formula & symmetry & method & spectral reflectance R(λ) at 450 nm [%] & spectral reflectance R(λ) at 550 nm [%] & spectral reflectance R(λ) at 633 nm [%] & spectral reflectance R(λ) at 650 nm [%] \\
\hline
tetragonal SrZn$_{2}$Ga$_{2}$ & I4/mmm, No. 139 & DFT-r2SCAN & 50 & 57 & 68 & 70 \\